* amorphous In-Ga-Zn-O (In:Ga:Zn = 2:3:1), O atom (neighbours Ga at 1.86 Å (which has 4 O), Ga at 1.90 Å (4 O), Ga at 2.09 Å (5 O)), melt-quench model no. 7, without defects, 1 eV smearing, energy calibration from the experimental ZnO peak position: LAK with a full core hole on r²SCAN geometries (remark: such values missed their lab check; a learned potential made the glass) oxygen K-edge photoabsorption onset (defined by σ reaching 0.25 Mb) 532.77 eV, E$_{centroid}$ (O K-edge XAS, 528–548 eV) 538.36 eV, oxygen K-edge absorption peak energy (1st of 3 peaks) 534.8 eV, E$_{peak}$ (O K-edge XAS, 2nd of 3 peaks) 537.4 eV, O K-edge photoabsorption peak location (no. 3 of 3) 541.4 eV
* amorphous In-Ga oxide (In:Ga = 1:5), mean spectrum of 8 random O atoms, defect-free, quenched sample 1, 1 eV broadening, energy scale calibrated to ZnO's measured peak: r²SCAN with a full core hole (remark: such values missed their lab check; a learned potential made the glass) oxygen K-edge photoabsorption onset (defined by σ reaching 0.25 Mb) 532.64 eV, E$_{centroid}$ (O K-edge XAS, 528–548 eV) 538.94 eV, oxygen K-edge absorption peak energy (1st of 2 peaks) 534.7 eV, E$_{peak}$ (O K-edge XAS, 2nd of 2 peaks) 538.8 eV
* amorphous In-Ga-O with In:Ga = 1:2, O atom (of a hydroxyl; neighbours In at 2.16 Å (which has 6 O), In at 2.20 Å (5 O), Ga at 2.26 Å (6 O); H at 0.989 Å; 0.99 Å from the defect) at interstitial H (charge +1; as a hydroxyl; nearest metals Ga at 2.3 Å, In at 2.5 Å, In at 2.5 Å, Ga at 2.7 Å and Ga at 2.9 Å), broadened by 1 eV, energy scale aligned to the experimental peak of ZnO: LAK with a full core hole on r²SCAN geometries (remark: such values missed their lab check; a learned potential made the glass) oxygen K-edge photoabsorption onset (defined by σ reaching 0.25 Mb) 533.31 eV, E$_{centroid}$ (O K-edge XAS, 528–548 eV) 539.38 eV, oxygen K-edge absorption peak energy (1st of 2 peaks) 537.4 eV, E$_{peak}$ (O K-edge XAS, 2nd of 2 peaks) 540.2 eV
* amorphous In-Ga-Zn oxide (In:Ga:Zn = 1:1:2), O atom (neighbours Zn at 1.91 Å (which has 4 O), Zn at 1.93 Å (4 O), In at 2.06 Å (5 O)), defect-free, quenched sample 7, 1 eV broadening, energy scale calibrated to ZnO's measured peak: LAK with a full core hole on r²SCAN geometries (remark: such values missed their lab check; a learned potential made the glass) oxygen K-edge photoabsorption onset (defined by σ reaching 0.25 Mb) 531.36 eV, E$_{centroid}$ (O K-edge XAS, 528–548 eV) 538.66 eV, oxygen K-edge absorption peak energy (1st of 4 peaks) 534.2 eV, E$_{peak}$ (O K-edge XAS, 2nd of 4 peaks) 537.9 eV, O K-edge photoabsorption peak location (no. 3 of 4) 541.3 eV, O K-edge XAS peak position (4th of 4 peaks) 547.0 eV
* amorphous In-Zn-O with In:Zn = 1:5, O atom (of a hydroxyl; neighbours Zn at 1.93 Å (which has 4 O), Zn at 1.97 Å (4 O); H at 0.982 Å; 0.98 Å from the defect) at interstitial H (charge +1; as a hydroxyl; nearest metals Zn at 2.4 Å, Zn at 2.6 Å, Zn at 2.6 Å, Zn at 2.8 Å and Zn at 2.9 Å), broadened by 1 eV, energy scale aligned to the experimental peak of ZnO: r²SCAN with half a core hole (remark: such values missed their lab check; a learned potential made the glass; includes a lasting rearrangement of the glass) oxygen K-edge photoabsorption onset (defined by σ reaching 0.25 Mb) 533.65 eV, E$_{centroid}$ (O K-edge XAS, 528–548 eV) 540.04 eV, oxygen K-edge absorption peak energy (1st of 2 peaks) 537.6 eV, E$_{peak}$ (O K-edge XAS, 2nd of 2 peaks) 541.1 eV
* amorphous In-Ga-O with In:Ga = 2:1, O atom (neighbours Ga at 1.87 Å (which has 5 O), In at 2.07 Å (6 O), In at 2.07 Å (5 O)), melt-quench model no. 8, without defects, 1 eV smearing, energy calibration from the experimental ZnO peak position: LAK with a full core hole on r²SCAN geometries (remark: such values missed their lab check; a learned potential made the glass) oxygen K-edge photoabsorption onset (defined by σ reaching 0.25 Mb) 532.18 eV, E$_{centroid}$ (O K-edge XAS, 528–548 eV) 538.89 eV, oxygen K-edge absorption peak energy (1st of 3 peaks) 534.1 eV, E$_{peak}$ (O K-edge XAS, 2nd of 3 peaks) 540.8 eV, O K-edge photoabsorption peak location (no. 3 of 3) 544.9 eV
* amorphous In-Ga-Zn oxide (In:Ga:Zn = 2:1:1), O atom (neighbours Ga at 1.82 Å (which has 4 O), Zn at 1.99 Å (4 O), In at 2.09 Å (5 O); 2.85 Å from the defect) at an O vacancy (charge +2; the missing O was bonded to 2 In and 1 Ga; nearest metals In at 2.2 Å, Ga at 2.9 Å, Zn at 3.2 Å, In at 3.4 Å and Ga at 3.8 Å), 1 eV broadening, energy scale calibrated to ZnO's measured peak: r²SCAN with half a core hole (remark: such values missed their lab check; a learned potential made the glass) oxygen K-edge photoabsorption onset (defined by σ reaching 0.25 Mb) 531.13 eV, E$_{centroid}$ (O K-edge XAS, 528–548 eV) 538.73 eV, oxygen K-edge absorption peak energy (1st of 3 peaks) 535.8 eV, E$_{peak}$ (O K-edge XAS, 2nd of 3 peaks) 538.2 eV, O K-edge photoabsorption peak location (no. 3 of 3) 541.6 eV
* amorphous In-Ga-Zn-O (In:Ga:Zn = 1:3:2), O atom (neighbours Ga at 1.85 Å (which has 4 O), Zn at 1.99 Å (4 O), In at 2.10 Å (5 O); 2.66 Å from the defect) at an O vacancy (charge 0; the missing O was bonded to 1 In, 1 Ga and 2 Zn; nearest metals Ga at 1.5 Å, Zn at 1.5 Å, Zn at 2.3 Å, In at 2.7 Å and Ga at 3.4 Å), broadened by 1 eV, energy scale aligned to the experimental peak of ZnO: r²SCAN with a full core hole (remark: such values missed their lab check; a learned potential made the glass) oxygen K-edge photoabsorption onset (defined by σ reaching 0.25 Mb) 532.09 eV, E$_{centroid}$ (O K-edge XAS, 528–548 eV) 538.53 eV, oxygen K-edge absorption peak energy (1st of 3 peaks) 533.8 eV, E$_{peak}$ (O K-edge XAS, 2nd of 3 peaks) 536.8 eV, O K-edge photoabsorption peak location (no. 3 of 3) 538.4 eV
* amorphous Ga-Zn-O with Ga:Zn = 5:1, O atom (neighbours Ga at 1.85 Å (which has 4 O), Ga at 1.90 Å (4 O), Ga at 1.94 Å (3 O); 2.88 Å from the defect) at an O vacancy (charge 0; the missing O was bonded to 2 Ga and 1 Zn; nearest metals Ga at 1.6 Å, Ga at 1.7 Å, Zn at 2.6 Å, Ga at 3.0 Å and Ga at 3.3 Å), broadened by 1 eV, energy scale aligned to the experimental peak of ZnO: LAK with a full core hole on r²SCAN geometries (remark: such values missed their lab check; a learned potential made the glass) oxygen K-edge photoabsorption onset (defined by σ reaching 0.25 Mb) 533.19 eV, E$_{centroid}$ (O K-edge XAS, 528–548 eV) 538.52 eV, energy of the absorption maximum in the single-peaked O K-edge spectrum 535.2 eV
* amorphous Ga-Zn-O with Ga:Zn = 2:1, O atom (neighbours Ga at 1.80 Å (which has 4 O), Zn at 1.91 Å (4 O), Ga at 1.99 Å (5 O)), melt-quench model no. 3, without defects, 1 eV smearing, energy calibration from the experimental ZnO peak position: LAK with a full core hole on r²SCAN geometries (remark: such values missed their lab check; a learned potential made the glass) oxygen K-edge photoabsorption onset (defined by σ reaching 0.25 Mb) 531.89 eV, E$_{centroid}$ (O K-edge XAS, 528–548 eV) 538.89 eV, oxygen K-edge absorption peak energy (1st of 4 peaks) 534.1 eV, E$_{peak}$ (O K-edge XAS, 2nd of 4 peaks) 536.4 eV, O K-edge photoabsorption peak location (no. 3 of 4) 539.6 eV, O K-edge XAS peak position (4th of 4 peaks) 543.8 eV
* amorphous In-Ga-Zn oxide (In:Ga:Zn = 1:4:1), O atom (neighbours Ga at 1.91 Å (which has 5 O), In at 2.06 Å (5 O), In at 2.16 Å (6 O)), defect-free, quenched sample 3, 1 eV broadening, energy scale calibrated to ZnO's measured peak: r²SCAN with a full core hole (remark: such values missed their lab check; a learned potential made the glass) oxygen K-edge photoabsorption onset (defined by σ reaching 0.25 Mb) 531.66 eV, E$_{centroid}$ (O K-edge XAS, 528–548 eV) 538.47 eV, oxygen K-edge absorption peak energy (1st of 2 peaks) 533.4 eV, E$_{peak}$ (O K-edge XAS, 2nd of 2 peaks) 538.8 eV
* amorphous InGaZnO4 (cooled at 3 K/ps), O atom (neighbours In at 2.09 Å (which has 6 O), In at 2.10 Å (5 O), In at 2.11 Å (6 O)), defect-free, quenched sample 8, 1 eV broadening, energy scale calibrated to ZnO's measured peak: r²SCAN with half a core hole (remark: such values missed their lab check; a learned potential made the glass) oxygen K-edge photoabsorption onset (defined by σ reaching 0.25 Mb) 531.38 eV, E$_{centroid}$ (O K-edge XAS, 528–548 eV) 538.32 eV, oxygen K-edge absorption peak energy (1st of 3 peaks) 533.2 eV, E$_{peak}$ (O K-edge XAS, 2nd of 3 peaks) 538.7 eV, O K-edge photoabsorption peak location (no. 3 of 3) 544.5 eV
* amorphous In-Zn-O with In:Zn = 1:2, O atom (neighbours Zn at 2.00 Å (which has 4 O), Zn at 2.03 Å (5 O), In at 2.13 Å (5 O), In at 2.19 Å (5 O)), melt-quench model no. 3, without defects, 1 eV smearing, energy calibration from the experimental ZnO peak position: LAK with a full core hole on r²SCAN geometries (remark: such values missed their lab check; a learned potential made the glass) oxygen K-edge photoabsorption onset (defined by σ reaching 0.25 Mb) 531.47 eV, E$_{centroid}$ (O K-edge XAS, 528–548 eV) 538.66 eV, oxygen K-edge absorption peak energy (1st of 4 peaks) 533.3 eV, E$_{peak}$ (O K-edge XAS, 2nd of 4 peaks) 539.0 eV, O K-edge photoabsorption peak location (no. 3 of 4) 543.4 eV, O K-edge XAS peak position (4th of 4 peaks) 545.9 eV
* amorphous Ga-Zn-O with Ga:Zn = 1:5, O atom (neighbours Zn at 1.92 Å (which has 4 O), Zn at 1.97 Å (4 O), Zn at 1.98 Å (5 O), Zn at 2.25 Å (5 O)), quench 7, defect-free, rearranged to lower energy, 1 eV broadening, energies calibrated to expt. ZnO peak: LAK with a full core hole on r²SCAN geometries (remark: such values missed their lab check; a learned potential made the glass) oxygen K-edge photoabsorption onset (defined by σ reaching 0.25 Mb) 531.72 eV, E$_{centroid}$ (O K-edge XAS, 528–548 eV) 538.71 eV, oxygen K-edge absorption peak energy (1st of 2 peaks) 534.2 eV, E$_{peak}$ (O K-edge XAS, 2nd of 2 peaks) 542.2 eV
* amorphous Ga$_{2}$O$_{3}$, O atom (neighbours Ga at 1.83 Å (which has 4 O), Ga at 1.85 Å (4 O), Ga at 1.85 Å (4 O)), melt-quench model no. 8, without defects, 1 eV smearing, energy calibration from the experimental ZnO peak position: r²SCAN with a full core hole (remark: such values missed their lab check; a learned potential made the glass) oxygen K-edge photoabsorption onset (defined by σ reaching 0.25 Mb) 533.55 eV, E$_{centroid}$ (O K-edge XAS, 528–548 eV) 539.07 eV, oxygen K-edge absorption peak energy (1st of 2 peaks) 535.2 eV, E$_{peak}$ (O K-edge XAS, 2nd of 2 peaks) 537.5 eV
* amorphous In-Ga-Zn-O (In:Ga:Zn = 1:1:4), O atom (neighbours Zn at 1.92 Å (which has 4 O), Zn at 2.04 Å (4 O), Ga at 2.08 Å (4 O), In at 2.12 Å (5 O); 2.49 Å from the defect) at an O vacancy (charge 0; the missing O was bonded to 2 Ga and 2 Zn; nearest metals Ga at 1.5 Å, Ga at 1.6 Å, Zn at 2.5 Å, Zn at 2.8 Å and Zn at 3.3 Å), broadened by 1 eV, energy scale aligned to the experimental peak of ZnO: r²SCAN with half a core hole (remark: such values missed their lab check; a learned potential made the glass; includes a lasting rearrangement of the glass) oxygen K-edge photoabsorption onset (defined by σ reaching 0.25 Mb) 531.32 eV, E$_{centroid}$ (O K-edge XAS, 528–548 eV) 538.69 eV, oxygen K-edge absorption peak energy (1st of 3 peaks) 533.7 eV, E$_{peak}$ (O K-edge XAS, 2nd of 3 peaks) 535.4 eV, O K-edge photoabsorption peak location (no. 3 of 3) 538.7 eV